Task: estimate the DFT (PBEsol) result for Ti$_{4}$C$_{3}$N (#221).
Answer: unit cell dimension a 4.271 Å, mass density 5.149 g/cm³, average nearest-neighbour interatomic distance 2.135 Å, minimum first-shell coordination distance d$_{min}$ of N 2.135 Å and longest N–neighbour distance in the first coordination sphere 2.135 Å

Task: estimate the DFT (PBEsol) result for wurtzite aluminium arsenide (#186).
Answer: unit cell dimension a 4.008 Å, lattice parameter c 6.588 Å, mass density 3.692 g/cm³, average nearest-neighbour interatomic distance 2.457 Å, minimum first-shell coordination distance d$_{min}$ of As 2.457 Å and longest As–neighbour distance in the first coordination sphere 2.467 Å
Measurements on AlAs (zincblende, F-43m) find a density of 3.76 g/cm³.

Task: estimate the DFT (PBEsol) result for VMo$_{4}$Si$_{10}$ (#139) (+0.8% [001] uniaxial strain).
Answer: unit cell dimension a 3.171 Å, lattice parameter c 39.41 Å, mass density 5.998 g/cm³, average nearest-neighbour interatomic distance 2.575 Å, minimum first-shell coordination distance d$_{min}$ of V 2.566 Å and longest V–neighbour distance in the first coordination sphere 2.579 Å

Task: estimate the DFT-LDA result for MnFePtNi (Pmmm).
Answer: unit cell dimension a 3.585 Å, lattice constant b 3.594 Å, lattice parameter c 3.653 Å, mass density 12.86 g/cm³, average nearest-neighbour interatomic distance 2.538 Å and minimum first-shell coordination distance d$_{min}$ of Pt 2.538 Å

Task: estimate the DFT (PBE) result for Co$_{2}$RuO$_{4}$ (#74) (+2% [010] uniaxial strain).
Answer: unit cell dimension a 5.530 Å, lattice constant b 6.076 Å, lattice parameter c 8.561 Å, mass density 6.533 g/cm³, average nearest-neighbour interatomic distance 1.951 Å and minimum first-shell coordination distance d$_{min}$ of Co 1.933 Å

Q: What does DFT-LDA give for α-gallium mononitride?
A: The unit cell dimension a is 3.156 Å, the lattice parameter c is 5.144 Å, the mass density is 6.268 g/cm³ and the average nearest-neighbour interatomic distance is 1.930 Å.
Experimentally, it has a = 3.189, c = 5.186 Å (hexagonal) and a density of 6.1 g/cm³ (wurtzite, 300 K).

Task: estimate the DFT-LDA result for ordered Sn$_{0.5}$Ge$_{0.25}$Si$_{0.25}$ (#160) (-1% [0001] uniaxial strain).
Answer: unit cell dimension a 4.229 Å, lattice parameter c 20.94 Å, mass density 5.195 g/cm³, average nearest-neighbour interatomic distance 2.554 Å, minimum first-shell coordination distance d$_{min}$ of Ge 2.525 Å and longest Ge–neighbour distance in the first coordination sphere 2.610 Å

Q: What does DFT (PBE) give for Al6N5P (Cm)?
A: The unit cell dimension a is 11.98 Å, the lattice constant b is 3.240 Å, the lattice parameter c is 7.689 Å, the mass density is 3.023 g/cm³, the average nearest-neighbour interatomic distance is 1.941 Å and the lattice angle β of the conventional cell is 104.7 degrees.